compound	symmetry	case	observed	functional	remark	result
Ba3DyRu2O9	P63/mmc	-	-	r2SCAN	4f moments left out	total magnetic moment per atom 0.0 μB per atom
InGaO$_{3}$	Pnma	-	InGaO3 (β-Ga2O3 type, C2/m): band gap 3.3 eV (approximate)	HSE06	-	computed bandgap energy 3.5 eV
Hg2Ti3O8	C2/c	-	-	r2SCAN	-	density 6.75 g/cc; cohesive energy of the solid 5.24 eV atom⁻¹
ZnFe2(SeO4)4	P-1	(001) surface, on: cation	-	r²SCAN+U	-	H$_{2}$O adsorption energy (ΔE$_{ads}$) at a cationic metal or metalloid center -0.98 eV; NH$_{3}$ adsorption energy (ΔE$_{ads}$) at a cationic metal or metalloid center -1.42 eV